Within r²SCAN+rVV10, the band of the bend of OH bonded to Si (mixed with the Si-O stretch of OH bonded to Si; motion of the slab's own bonds; one mode per cell) at the reacting site before the step O-SiMe3* + SiH2Cl2 → O-SiH2Cl* + SiMe3Cl (earlier: SiMe3(NMe2) binds at O-H and loses NMe2 as HNMe2) on Q³ α-cristobalite SiO2(101) surface (4.9 SiOH nm⁻²) (computational cell 1.6 nm² in area) is found to have a participation of the named motion in the band of 63 %.
The band of the skeletal bend at C bonded to O and W (mixed with the skeletal bend at W bonded to five C and four Ru; the higher in wavenumber of 2 such; 5 modes per cell) at the reacting site after the step W(CO)6 → W(CO)5* + CO* on bare Ru(0001) (1.0 nm² cell) was studied in r²SCAN+rVV10 (remark: the product may have lower forms), where its participation of the named motion in the band equals 46 %.
The band of the In-O stretch of OH bonded to Ga and In (mixed with the Ga-O stretch of OH bonded to Ga and In; one mode per cell) at the reacting site after the step O-H* + AlMe3 → O-AlMe2* + CH4 on amorphous InGaZnO4 with 6.9 OH per nm² (1.2 nm² cell) was studied in r²SCAN+rVV10 (remark: one small patch, and a learned potential made the glass; the product may have lower forms; less sure, as it couples to atoms that were held), where its participation of the named motion in the band equals 55 %.
The band of the twist of CH2 bonded to C and Ru (mixed with the rock of CH3 bonded to C; rock of CH2 bonded to C and Ru; one mode per cell) at the reacting site after the step Ru(dmbd)(CO)3 → Ru(dmbd)(CO)2* + CO (dmbd = 2,3-dimethylbutadiene) on (0001)-oriented α-Al2O3 with a hydroxylated surface (15.3 bridging OH sites/nm²) (computational cell 1.4 nm² in area) was studied in r²SCAN+rVV10 (remark: the product may have lower forms), where its participation of the named motion in the band equals 34 %.
Within r²SCAN+rVV10, the band of the antisymmetric Mo-F stretch of F bonded to Mo (mixed with the torsion of NH2 bonded to Si; one mode per cell) at the reacting site after the step N-MoF5* + NH3 → N-MoF4(NH2)* + HF (earlier: MoF6 binds at N-H and loses F as HF; one surface proton had also moved) on (0001)-oriented β-Si3N4 with 6.0 NH2 and 6.0 NH surface species per nm² (computational cell 1.5 nm² in area) (remark: the product may have lower forms; less sure, as it couples to atoms that were held) is found to have a participation of the named motion in the band of 63 %.
The band of the bend of OH bonded to Mo (mixed with the Hf-O stretch of O bonded to Hf and Mo; one mode per cell) at the reacting site after the step O-MoO2Cl* + H2O → O-MoO2(OH)* + HCl (earlier: MoO2Cl2 binds at O-H and loses Cl as HCl) on hydroxylated m-HfO2(-111) with 2.3 terminal and 2.3 bridging OH groups per nm² (computational cell 1.3 nm² in area) was studied in r²SCAN+rVV10 (remark: the product may have lower forms), where its participation of the named motion in the band equals 35 %.
The band of the rock of CH3 bonded to N (the highest in wavenumber of 4 such; one mode per cell) at the reacting site after the step SiMe3(NMe2) → SiMe3* + NMe2* on clean Mo(110) (computational cell 1.1 nm² in area) was studied in r²SCAN+rVV10 (remark: the product may have lower forms), where its participation of the named motion in the band equals 75 %.
Within r²SCAN+rVV10, the band of the bend of CH bonded to two C, Ir and Pt (mixed with the rock of CH2 bonded to C and Ir; the 4th highest in wavenumber of 4 such; 2 modes per cell) at the reacting site after the step Pt(MeCp)Me3 → C9H15Pt* + H* (Pt(MeCp)Me3 dissociates at a C-H bond of the ring's methyl) on Ir(111), with a quarter layer of O in fcc hollows (2×2) (1.0 nm² cell) (remark: the product may have lower forms) is found to have a participation of the named motion in the band of 37 %.